Calculated properties

When Er<sub>Zn</sub> in ZnInGaO<sub>4</sub> (#160) (ordered structure, charge state +1, phonon-carrier scattering neglected, defect concentration 1×10²⁰ cm⁻³, directionally averaged) is calculated with PBEsol (partly with r²SCAN force constants) + T-matrix and Boltzmann transport (remark: the same calculation in r2SCAN missed its lab check on dopants that give free carriers; the real, disordered material conducts heat much less well), the lattice thermal conductivity κ<sub>L</sub> at 300 K in the mass-only approximation for defect scattering is 18.8 W/(m K). We ran rev-vdW-DF2 on the reaction Sc(MeCp)3(g) + 3 [Al(CH3)2Cl]2(g) → Al3Sc(s) + 3 Al(CH3)Cl2(g) + 9/2 cyclo[C(CH2)CHCHCHCH](g) + 21/2 H2(g) (remark: this method missed its lab check, putting depositions too far uphill) and found that its E<sub>elec</sub>(products) − E<sub>elec</sub>(reactants) is 15.55 eV, its ΔG at 200 °C with each gas at 1 bar is 5.23 eV, its ΔG at 300 °C with each gas at 1 bar is 3.52 eV and its ΔG at 400 °C with each gas at 1 bar is 1.80 eV. When Si–N bond cleavage by HF together with H₃O⁺ in the silicon nitride cluster model Si(OH)₃-NHSi(OH)₃ in aqueous solution (1 M pre-complexed etchant, +3 explicit H2O, associative route) is calculated with r²SCAN-D4/SMD//B3LYP-D4 (remark: this method missed its lab check; ωB97M-V's Si-N barriers are far below those from measured etch rates), the largest free energy barrier at 25 °C measured from the reactants or any preceding minimum is 20.2 kJ mol⁻¹ and the log10(k<sub>Eyring</sub>/s⁻¹) per bond at 25 °C with 1 mol/L pre-associated etchant is 9.3. When Ag<sub>In</sub> in InAs is calculated with r²SCAN+rVV10 (remark: this charge state isn't settled), the closest silver–arsenic distance, charge state 0 is 2.52 Å and the distance of the Ag atom from the lattice site, charge 0 is 0.05 Å. We ran rev-vdW-DF2 on the elementary step *SiOC(CF<sub>3</sub>)(CHC(CF<sub>3</sub>)(O)) → *hfac + *Si over Rh(211) (hfac: hexafluoroacetylacetonate) (remark: not checked against measurements) and found that its ΔE<sub>r</sub> (each adsorbed species calculated separately) is 0.31 eV. We ran HSE06 on r²SCAN geometries on a Ga atom (bonded to 4 O; 3.47 Å from the defect) at an O vacancy (charge 0; the missing O was bonded to 3 Ga; nearest metals Ga at 1.5 Å, Ga at 1.6 Å, Ga at 2.2 Å, Ga at 3.5 Å and Ga at 3.9 Å) in amorphous In-Ga oxide (In:Ga = 1:5) (remark: such values missed their lab check; a learned potential made the glass; the sign means little, as η is near 1) and found that its C_Q(⁷¹Ga) is -20.4 MHz. When one Cl atom on free-standing pristine hexagonal bilayer SiO2 (at its deepest site) is calculated with HSE06-D3(BJ) on r²SCAN+rVV10 geometries, the total m<sub>spin</sub> is 1 μ_B and the theoretical Γ–Γ electronic gap with 84 membrane atoms per supercell is 1.84 eV. When Zr<sub>Cu</sub> in Cu (#225) is calculated with RPBE + defect scattering theory, the residual resistivity increase per at.% of defects, dilute limit is 12.2 μΩ cm per at.%. When Au<sub>Si</sub>–In<sub>Si</sub> in Si (spin-polarized, total moment 1 μB at charge state -1 and 0 μB at charge state -2) is calculated with DFT (r2SCAN) (remark: one charge would lose its carrier to a band; such values missed their lab check), the energy released on relaxing charge state -1 from the equilibrium geometry of charge state -2 to its own is 0.08 eV, the mean number of phonons emitted (Huang–Rhys factor) on relaxing in charge state -1 from the charge -2 geometry is 5.7, the accepting-mode phonon energy ħΩ for charge state -1, along the -1/-2 configuration coordinate is 14 meV, the energy released on relaxing charge state -2 from the equilibrium geometry of charge state -1 to its own is 0.11 eV, the mean number of phonons emitted (Huang–Rhys factor) on relaxing in charge state -2 from the charge -1 geometry is 7.7 and the accepting-mode phonon energy ħΩ for charge state -2, along the -1/-2 configuration coordinate is 14 meV. When P<sub>O</sub> in baddeleyite-type HfO<sub>2</sub> (charge +1, on the O site with 3 Hf at 2.04 to 2.14 Å, atom: Hf with 6 O at 2.04 to 2.23 Å and 1 P at 2.48 Å, 2.3 Å from the defect) is calculated with PBEsol ΔSCF on r²SCAN geometries (remark: such values missed their lab check, which had only other elements; the frozen core may make Hf's shifts 10 to 20% too large), the Hf 4f binding energy shift with respect to the pristine bulk is -0.22 eV. We ran r²SCAN+rVV10 on polar Pca2₁ HfO<sub>2</sub> containing Ca on 3.12% of cation sites together with compensating O-site vacancies on 1.56% of O sites (coherent with the (111) plane of the polar phase at -3% biaxial strain, in its own most stable orientation, one SQS supercell (Hf<sub>31</sub>CaO<sub>63</sub>)) (remark: not checked against measurements) and found that its smallest pseudocubic lattice constant is 4.984 Å, its pseudocubic lattice parameter b<sub>pc</sub>, with a<sub>pc</sub> ≤ b<sub>pc</sub> ≤ c<sub>pc</sub> is 5.006 Å and its largest of the three pseudocubic cell lengths is 5.169 Å. When Al<sub>Si</sub> in β-Si<sub>3</sub>N<sub>4</sub> (charge state -1, Cs symmetry) is calculated with HSE06 at r²SCAN's lattice, the ⟨d(Al–N)⟩ over 4 N neighbors of the defect Al is 1.831 Å. We ran BEEF-vdW on rev-vdW-DF2 geometries on an ordered monolayer of the phosphonic acid C8H19O3P (R-PO(OH)2 → RPO3H* + ½ H2, R = octyl) on bare Co(0001) substrate (molecular coverage 4.76 nm⁻², 1 per periodic cell) (remark: not checked against measurements; uncertain by about 0.2 μB) and found that its change in the ferromagnetic slab's spin magnetic moment on monolayer formation is 0.0 μB per molecule. When the O-site F dopant in amorphous InGaZnO (In/Ga/Zn = 2/1/3) (at an O site originally bonded to In at 2.05 Å, Zn at 2.16 Å, In at 2.28 Å, In at 2.29 Å, Fermi level at the conduction band minimum, against ½F2 and ½O2) is calculated with DD-PBE0 (remark: a learned potential made the glass; not checked against measurements; one site in one model), the ΔE<sub>f</sub> (charge +1) is -1.06 eV. We ran HSE06 (relaxed in HSE06) on N on O's site in amorphous Ga-Zn oxide (Ga:Zn = 1:5) (at an O site originally bonded to Ga at 1.87 Å, Zn at 2.02 Å, Zn at 2.03 Å, Zn at 2.12 Å) (remark: a learned potential made the glass; not checked against measurements, and a related check on crystals missed; one site in one model) and found that its donor ionization energy (+1/0) is 1.34 eV, its trap depth E<sub>c</sub> − E<sub>t</sub> (0/-1) is 1.06 eV, its trap level E<sub>t</sub> − E<sub>v</sub> (+1/-1) is 1.34 eV, its trap level E<sub>t</sub> − E<sub>v</sub> (+1/0) is 1.20 eV and its acceptor ionization energy (0/-1) is 1.48 eV. We ran hybrid DFT (HSE06) on the oxygen vacancy after NH addition in the near-interface region of an all-amorphous SiO<sub>2</sub>-on-InGaZnO<sub>4</sub> stack (model #2) (d<sub>int</sub> = 2.3 Å (in a-InGaZnO<sub>4</sub>, from interface #1)) (remark: one site in one model; the defect moves or rebonds away from this site; an unsure charge correction; a lower structure may be missing; the passivant doesn't stay bonded at the defect; includes a wider rearrangement of the stack; not checked against measurements) and found that its passivation reaction energy (exothermic negative), chemical potentials from N<sub>2</sub> and H<sub>2</sub> molecules, Fermi level at midgap of amorphous InGaZnO<sub>4</sub> is 1.68 eV and its passivation reaction energy (negative if exothermic) from NH<sub>3</sub>, releasing H<sub>2</sub>, Fermi level at mid-gap of amorphous InGaZnO<sub>4</sub> is 2.79 eV.